B3LYP-D4/C-PCM run on INT3 species formed when aqueous HF cleaves the Si-N bond of the silicon nitride cluster model SiF3-NHSiF3, 3 further explicit waters, etchant at 1 mol/L, associative path; at this point: adduct finished: Si-N distance (bond to the leaving group) = 2.033 Å, Si-O distance (new bond) = 1.842 Å, angle between the new bond and the bond to the leaving group = 87 degrees